Computed values

Task: estimate the DFT (r2SCAN) result for a (100)-oriented surface of AlPtCa (space group Pnma) (slab thickness = 7.1 Å).
Answer: specific surface energy 1.31 J/m²

Task: estimate the DFT (r2SCAN) result for a neutral antimony-on-indium antisite defect in Ga2InP2Sb (space group Cm) (36-atom simulation cell, with respect to the elemental phases).
Answer: E_f 2.18 eV

Q: What does hybrid DFT (HSE06) give for a neutral zirconium monovacancy in Cu4NiZr (space group F-43m) (supercell of 24 atoms)?
A: The DOS near E_F (about ±0.4 eV) is 0.392 states/eV per atom.

Task: estimate the r2SCAN+D4 result for a sheet of Sb2SeS2.
Answer: IP 5.31 eV

Task: estimate the hybrid DFT (HSE06) result for the (10-10) surface of Ru5Ir (space group P-62m) (12.1 Å film).
Answer: DOS near E_F (about ±0.2 eV) 0.945 states/eV per atom

Task: estimate the AM05 result for a neutral barium self-interstitial in AlAu4Ba2Ge3 (space group P-4m2) (30-atom simulation cell, with respect to the elemental phases) (remark: doubtful: it includes the strain energy of another functional's geometry).
Answer: E_f 2.47 eV

Q: What does DFT (r2SCAN) give for AgCsS3 (space group C2/c)?
A: The cell volume per atom is 28.6 Å3/atom.

Task: estimate the MACE-MPA-0 (machine-learned potential) result for a neutral gold-on-platinum antisite defect (next to 2 Au and 10 Pt) in AuPt8 (space group I4/mmm) (Pt-rich environment, 27 atoms per supercell).
Answer: E_f -0.14 eV

Task: estimate the SevenNet-0 (machine-learned potential) result for Ag2RhZr (space group I4/mmm).
Answer: cell volume per atom 17.5 Å3/atom

Q: What does optB86b-vdW give for a substitutional iridium impurity at the cobalt site (site 1 of 8) in Co2VNbGe2 (space group Pm) (sublattice concentration 1/16)?
A: The calculated widest band gap in the vicinity of the Fermi level is 0.683 eV and the calculated energy gap between occupied and unoccupied states is 0.683 eV.

Task: estimate the hybrid DFT (HSE06) result for Co2NdAs2 (space group I4/mmm).
Answer: calculated band gap 0.00 eV

Task: estimate the DFT-LDA result for a (10-10)-oriented surface of NaGeSb (space group P63mc) (slab thickness = 7.0 Å) (remark: doubtful: it includes the strain energy of another functional's geometry).
Answer: specific surface energy 0.66 J/m²

Task: estimate the DFT (r2SCAN) result for CoIrZr2 (space group Cmcm).
Answer: Debye temperature Θ_D from the average sound velocity 308.1 K

Q: What does PBEsol+DMFT give for a (001)-oriented surface of CoHfAs (space group Pnma) (slab thickness = 10.7 Å)?
A: The largest long-lived d-shell local moment in the paramagnetic state is 0.300 μB, the instantaneous d-shell moment (maximum over sites) is 1.456 μB and the mass enhancement m*/m is 1.297.

Q: What does DFT (r2SCAN) give for a substitutional ruthenium impurity at the iron site in AlFeLa2O6 (space group I4/m) (sublattice concentration 1/4) (remark: not the ground state)?
A: The total spin moment per cell is 16 μB and the highest spin moment of any atom is 4.021 μB.

Q: What does rVV10 give for a sheet of PbMnBr4 (space group P2/m) (3 layers)?
A: The IP is 6.29 eV.

Q: What does DFT-LDA give for Au3AgY2Mg2 (space group I4mm) (remark: doubtful: it includes the strain energy of another functional's geometry)?
A: The mixing enthalpy with respect to P4/mmm MgYAu2 and P4/mmm MgYAg2 is -7.098 meV atom⁻¹.

Task: estimate the hybrid DFT (HSE06) result for a substitutional strontium impurity at the lanthanum site in orthorhombic perovskite GaLaO3 (sublattice concentration 1/8).
Answer: total spin moment per cell 1 μB

Task: estimate the r2SCAN+rVV10 result for a substitutional cobalt impurity at the nickel site in Al4NiRu3 (space group Pmmm) (Co doping level: 25%).
Answer: DOS near E_F (about ±0.4 eV) 0.588 states/eV per atom

Q: What does hybrid DFT (HSE06) give for a (010)-oriented surface of CuYO3 (space group Pbcm) (slab thickness = 12.1 Å)?
A: The calculated band gap is 1.98 eV.

Q: What does HSE12 give for a substitutional gallium impurity at the germanium site in ZnGeAs2 (space group P-4m2) (sublattice concentration 1/8) (remark: doubtful)?
A: The DOS near E_F (about ±0.4 eV) is 0.178 states/eV per atom.

Task: estimate the PET-OMat-S (machine-learned potential) result for NbRu5 (space group Cmmm).
Answer: formation energy per atom -0.02 eV atom⁻¹

Task: estimate the DFT (PBEsol) result for a substitutional gallium impurity at the silicon site in gamma-Y2Si2O7 (space group P21/c) (sublattice concentration 1/8).
Answer: total spin moment per cell 1 μB and highest spin moment of any atom 0.185 μB

Task: estimate the DFT (PBEsol) result for CaBaLi2P2 (space group P-3m1).
Answer: m_h* (harmonic average over directions) 0.222 mₑ, Voigt–Reuss–Hill shear modulus 35.57 GPa, VRH Young's modulus 85.61 GPa, C11 103.0 GPa and C12 21.40 GPa

Q: What does DFT (r2SCAN) give for a (10-10)-oriented surface of NiPd2Sc3 (space group P-3m1) (slab thickness = 7.9 Å)?
A: The nearest-neighbor distance averaged over all atoms is 2.635 Å, the film thickness measured between the outermost atomic centers is 6.549 Å and the shortest nearest-neighbor distance is 2.498 Å.

Q: What does PBEsol+DMFT give for Al3Zn9Mo2 (space group P-3m1)?
A: The largest long-lived d-shell local moment in the paramagnetic state is 0.064 μB and the instantaneous d-shell moment (maximum over sites) is 1.700 μB.

Q: What does DFT (r2SCAN) give for Pt3Ni2Al3 (space group P4mm)?
A: The cell volume per atom is 13.7 Å3/atom.

Task: estimate the DFT (PBEsol) result for a substitutional copper impurity at the iridium site (site 5 of 5) in Ir7Nb5 (space group Pmm2) (sublattice concentration 1/14).
Answer: substitution energy E_sub 0.99 eV

Task: estimate the DFT (PBEsol) result for BiAuRb2Cs3Sb (space group R3m).
Answer: cell volume per atom 42.6 Å3/atom

Q: What does rVV10 give for a neutral zirconium monovacancy (site 2 of 2) in PtZr2HfTe8 (space group P3m1) (supercell of 36 atoms) (remark: doubtful: the cell's symmetry or starting geometry may have kept it from a lower structure)?
A: The DOS near E_F (about ±0.4 eV) is 0.426 states/eV per atom.

Q: What does HSE03 give for a 2D sheet of PdVTe4 (space group Cm) (2 layers thick)?
A: The net magnetization is 0.18 μB per atom.

Q: What does N12 give for La4Te3S (space group R-3m)?
A: The calculated band gap is 0.00 eV.